First-principles data

We ran DFT-r2SCAN on CsFeCoAs2 (#129) and found that its E_form is -0.36 eV per atom.